Simulation summary

According to r2SCAN, Ga$_5$Sn$_4$ (space group I4/mmm) has a Sn 5p electron count per atom (filled states) of 2.2 and a DOS-weighted average of E − E$_F$ over occupied Sn 5p states of -3.53 eV.
According to r2SCAN+rVV10, Y$_3$Sb$_2$Se (space group P-3m1) has a Se 4p electron count per atom (filled states) of 4.7 and a DOS-weighted average of E − E$_F$ over occupied Se 4p states of -4.99 eV.
At the r2SCAN level, BaCuAsF (space group P4/nmm) shows a Ba 5p electron count per atom (filled states) of 6.0, a DOS-weighted average of E − E$_F$ over occupied Ba 5p states of -13.11 eV, a Cu 3d electron count per atom (filled states) of 9.7, a DOS-weighted average of E − E$_F$ over occupied Cu 3d states of -3.10 eV, an As 4s electron count per atom (filled states) of 1.8 and a DOS-weighted average of E − E$_F$ over occupied As 4s states of -10.89 eV.
According to r2SCAN, La3Ni2Rh2Si4 (space group Immm) has a La 5d electron count per atom (filled states) of 2.1, a DOS-weighted average of E − E$_F$ over occupied La 5d states of -2.71 eV, a La 4f electron count per atom (filled states) of 0.2, a DOS-weighted average of E − E$_F$ over occupied La 4f states of -1.85 eV, a Ni 3d electron count per atom (filled states) of 8.9 and a DOS-weighted average of E − E$_F$ over occupied Ni 3d states of -2.19 eV.
According to r2SCAN+rVV10, CsICl$_2$ (space group R-3m) has a Cs 5p electron count per atom (filled states) of 6.0, a mean energy of the filled cesium 5p states measured from the valence band edge of -7.05 eV, an I 5p electron count per atom (filled states) of 4.8, a mean energy of the filled iodine 5p states measured from the valence band edge of -1.83 eV, a Cl 3p electron count per atom (filled states) of 5.5 and a mean energy of the filled chlorine 3p states measured from the valence band edge of -2.20 eV.
According to r2SCAN, TbDyCu$_2$O$_2$Se$_2$ (space group P4mm) has an O 2p electron count per atom (filled states) of 4.8, a mean energy of the filled oxygen 2p states measured from the valence band edge of -4.12 eV, a Se 4p electron count per atom (filled states) of 4.9 and a mean energy of the filled selenium 4p states measured from the valence band edge of -3.69 eV.
At the r2SCAN level, Sr2ScAu3Sn4 (space group P-4m2) shows a Sn 5p electron count per atom (filled states) of 3.3 and a DOS-weighted average of E − E$_F$ over occupied Sn 5p states of -2.57 eV.
At the r2SCAN level, Ba$_6$SrCa$_2$ (space group Fmmm) shows a Ba 5p electron count per atom (filled states) of 6.0 and a DOS-weighted average of E − E$_F$ over occupied Ba 5p states of -14.72 eV.
According to r2SCAN+U, BaEr$_2$CuO$_5$ (space group Pnma) has an O 2p electron count per atom (filled states) of 5.1 and a mean energy of the filled oxygen 2p states measured from the valence band edge of -1.98 eV.
According to r2SCAN+rVV10, La$_3$Se$_2$S (space group Immm) has a La 5d electron count per atom (filled states) of 2.1, a La 4f electron count per atom (filled states) of 0.2, a DOS-weighted average of E − E$_F$ over occupied La 4f states of -2.31 eV, a Se 4p electron count per atom (filled states) of 4.4, a DOS-weighted average of E − E$_F$ over occupied Se 4p states of -4.43 eV and a S 3p electron count per atom (filled states) of 4.5.
According to r2SCAN, Sc$_5$GaSb$_2$ (space group I4/mcm) has a Sb 5s electron count per atom (filled states) of 1.5, a DOS-weighted average of E − E$_F$ over occupied Sb 5s states of -10.19 eV, a Sb 5p electron count per atom (filled states) of 4.0 and a DOS-weighted average of E − E$_F$ over occupied Sb 5p states of -3.44 eV.
According to r2SCAN, Bi$_3$AuO$_6$ (space group Cmc2$_1$) has an O 2p electron count per atom (filled states) of 5.0 and a mean energy of the filled oxygen 2p states measured from the valence band edge of -2.90 eV.
At the r2SCAN level, Y$_4$ScIn$_3$ (space group R-3m) shows an In 5p electron count per atom (filled states) of 2.5 and a DOS-weighted average of E − E$_F$ over occupied In 5p states of -1.80 eV.
According to r2SCAN, NbCrGa (space group Amm2) has a Ga 4p electron count per atom (filled states) of 2.4 and a DOS-weighted average of E − E$_F$ over occupied Ga 4p states of -3.60 eV.
According to r2SCAN, Ni7SbP2 (space group I4/mmm) has a P 3p electron count per atom (filled states) of 3.9 and a DOS-weighted average of E − E$_F$ over occupied P 3p states of -5.83 eV.
According to r2SCAN, Hf$_3$TiCr$_8$ (space group P3m1) has a Hf 5d electron count per atom (filled states) of 3.1, a DOS-weighted average of E − E$_F$ over occupied Hf 5d states of -1.77 eV, a Ti 3d electron count per atom (filled states) of 2.8, a DOS-weighted average of E − E$_F$ over occupied Ti 3d states of -1.32 eV, a Cr 3d electron count per atom (filled states) of 5.2 and a DOS-weighted average of E − E$_F$ over occupied Cr 3d states of -1.68 eV.
At the r2SCAN level, Ba$_6$RhAg$_2$Au (space group P2$_1$/c) shows an Au 5d electron count per atom (filled states) of 9.8 and a DOS-weighted average of E − E$_F$ over occupied Au 5d states of -4.79 eV.
At the r2SCAN level, BaCd$_2$Ti$_2$O$_7$ (space group Imm2) shows an O 2p electron count per atom (filled states) of 5.1 and a mean energy of the filled oxygen 2p states measured from the valence band edge of -2.53 eV.
According to r2SCAN, Sc$_5$Ga$_2$Sn (space group I4/mcm) has a Sn 5s electron count per atom (filled states) of 1.4, a DOS-weighted average of E − E$_F$ over occupied Sn 5s states of -7.84 eV, a Sn 5p electron count per atom (filled states) of 3.5 and a DOS-weighted average of E − E$_F$ over occupied Sn 5p states of -2.46 eV.
According to r2SCAN, RuO$_3$ (space group P6$_3$22) has a Ru 4d electron count per atom (filled states) of 5.5, a DOS-weighted average of E − E$_F$ over occupied Ru 4d states of -4.90 eV, an O 2p electron count per atom (filled states) of 4.6 and a DOS-weighted average of E − E$_F$ over occupied O 2p states of -3.84 eV.
At the r2SCAN level, Au7Zn2Al (space group P3m1) shows an Au 5d electron count per atom (filled states) of 9.7, a DOS-weighted average of E − E$_F$ over occupied Au 5d states of -4.72 eV, a Zn 3d electron count per atom (filled states) of 10, a DOS-weighted average of E − E$_F$ over occupied Zn 3d states of -7.65 eV, an Al 3p electron count per atom (filled states) of 2.5 and a DOS-weighted average of E − E$_F$ over occupied Al 3p states of -4.34 eV.
According to r2SCAN+rVV10, C$_{19}$H$_{13}$ClF$_2$N$_2$O$_2$ (space group P-1) has a C 2p electron count per atom (filled states) of 2.7, a mean energy of the filled carbon 2p states measured from the valence band edge of -5.54 eV, a H 1s electron count per atom (filled states) of 0.7, a mean energy of the filled hydrogen 1s states measured from the valence band edge of -6.43 eV, an O 2p electron count per atom (filled states) of 4.4 and a mean energy of the filled oxygen 2p states measured from the valence band edge of -4.15 eV.
At the r2SCAN+rVV10 level, CsBaBiI$_6$ (space group P312) shows a Bi 6p electron count per atom (filled states) of 2.3, an I 5p electron count per atom (filled states) of 5.5 and a mean energy of the filled iodine 5p states measured from the valence band edge of -0.77 eV.
According to r2SCAN, Ba$_3$Zn$_2$In$_3$ (space group Cmcm) has an In 5p electron count per atom (filled states) of 3.1 and a DOS-weighted average of E − E$_F$ over occupied In 5p states of -1.57 eV.